Calculated properties

Task: estimate the harmonic transition-state theory on RPBE//rev-vdW-DF2 result for the decomposition of adsorbed SiBr₂CH₃ to adsorbed SiBrCH₃ and adsorbed Br on silicon-terminated HfSi(210) (indexed with b < c < a).
Answer: lg(k_fwd/s⁻¹) at 200 °C 12.2, lg(k_fwd/s⁻¹) at 300 °C 12.3, lg(k_fwd/s⁻¹) at 400 °C 12.4 and log10 of the reverse rate constant in s⁻¹ at 300 °C, per site at unit coverages 9.3

Task: estimate the one-shot HSE06 on r2SCAN+rVV10 orbitals and geometries result for a slab model of the tetragonal ZrO₂ (112) surface (P42/nmc, free-standing, 8 cation layers) (orientation given for a 3.6 × 3.6 × 5.2 Å bulk cell, each surface carrying 3 adsorbed NH₃ per 37 Å²) (remark: not checked against measurements; it may have no barrier to the lower form; some molecules are loosely bound and turn easily; sensitive to the arrangement of H; only metastable; the k-mesh can miss a band edge).
Answer: mean electron affinity χ of the two faces, referenced to the bulk conduction band minimum 0.43 eV

Q: What does r2SCAN-D4//ωB97X-D3(BJ) give for the gas-phase dissociative electron attachment e⁻ + Bi(vinyl)2 → Bi(vinyl)⁻ + C2H3 (remark: not checked against measurements)?
A: The thermochemical threshold at 0 K is 0.88 eV.

Q: What does rev-vdW-DF2 give for Ni adsorbed on free-standing single-layer 2H-WS₂ (remark: not checked against measurements)?
A: The binding energy of the free neutral atom to the sheet (positive if bound) is 3.17 eV.

Q: What does RPBE//rev-vdW-DF2 give for Si(CH₃)₃(OH)(a) → Si(CH₃)₂(OH)(a) + CH₃(a) on the ruthenium (0001) surface?
A: The activation energy from the adsorbed reactant is 1.25 eV and the E_TS − E(gas-phase reactant) is 1.34 eV.

Task: estimate the r2SCAN + Boltzmann transport result for flat, uncovered (101) face of Ru₂Al₃ in the Os₂Al₃ structure, ending in a layer of Al atoms (cut with its top layer 0.58 Å above the next (Al) layer, termination variant 1, primitive surface cell) (remark: this method missed its lab check on pure metals).
Answer: 1 - p (0 for a specular surface) 1.029, resistivity size-effect coefficient per surface, Δρ × t, thick-film limit, average over current directions 46.18 μΩ cm nm, surface-scattering contribution to the resistivity–thickness product per surface, thick-film limit, current along [010] 5.91 μΩ cm nm, surface-scattering contribution to the resistivity–thickness product per surface, thick-film limit, current along [101̄] 86.39 μΩ cm nm, diffuse fraction (1 − p) for the unrelaxed atomic positions, 0 for mirror-like reflection 1.041 and thickness-normalised excess resistivity Δρ·d for one surface of a thick film, 100% diffuse scattering 44.86 μΩ cm nm

Task: estimate the LAK on r2SCAN geometries result for an O atom (bonded to 1 Ga and 3 Zn; 3.03 Å from the defect) at interstitial H (charge +1; as a hydroxyl; nearest metals Zn at 2.4 Å, Ga at 2.5 Å, Zn at 2.7 Å, Zn at 2.7 Å and Zn at 2.7 Å) in amorphous multicomponent oxide with In, Ga and Zn cations in a mole ratio of 1:1:4 (remark: such values missed their lab check; a learned potential made the glass; includes a lasting rearrangement of the glass).
Answer: ¹⁷O NMR quadrupolar coupling parameter C_Q -2.38 MHz

Task: estimate the rev-vdW-DF2 result for SiHCl_ads on molybdenum (321) (remark: this method missed its lab check).
Answer: ΔE_f (vs. SiH₄(g), HCl(g), H₂(g)) -3.09 eV

Q: What does PBEsol ΔSCF on r2SCAN geometries give for the complex formed by a vacant O site and C at the O position in monoclinic hafnium(IV) oxide (#14) (charge -2, on the O site with 4 Hf at 2.14 to 2.25 Å, atom: C with 4 Hf at 2.08 to 2.15 Å and 1 O at 2.63 Å, part of the defect) (remark: such values missed their lab check)?
A: The C 1s binding energy minus that of interstitial carbon in charge state +4 is -11.58 eV.

Q: What does rev-vdW-DF2 give for Br-substituted IrSi(011) (Si-terminated, one Si → Br, site depth 2.7 Å) (axis convention b < a < c) (remark: a whole plane shifted sideways, so it may depend on the slab's size)?
A: The vertical position of Br above the clean surface's outermost atoms is -2.57 angstrom, the off-center displacement of Br is 0.17 angstrom, the Br–Ir NN distance is 2.53 angstrom, the Br–Si NN distance is 2.93 angstrom, the Bader charge on Br is -0.05 e and the maximum displacement of the host atoms is 0.60 angstrom.

Q: What does DFT (PBEsol) give for randomly placed interstitial O atoms in Al₃Ni₂ (#164) (defect-to-lattice-site ratio 12.0:100, DFT site search used to set the initial position) (remark: the interstitials may not be on their most stable site; many interstitials left their starting site; not fully relaxed)?
A: The shortest O–O distance is 2.45 angstrom, the shortest O–Ni distance is 1.92 angstrom, the shortest O–Al distance is 1.74 angstrom, the shortest Ni–Ni distance is 2.37 angstrom, the shortest Ni–Al distance is 2.23 angstrom and the shortest Al–Al distance is 2.57 angstrom.

Q: What does r2SCAN+rVV10 give for W(CO)6 adsorbed on a full inhibitor layer of (dimethylamino)trimethylsilane (bound by SiMe3(NMe2) + H* → SiC3H9* + C2H7N; 2.7 per nm²), less one molecule per cell, on non-crystalline Al₂O₃ with 7.2 surface OH groups per square nanometer (1.11 nm² supercell) (remark: not checked against measurements; one patch of a glass that a learned potential made; the slab has a lower form)?
A: The molecular adsorption energy (negative if bound) is -0.70 eV.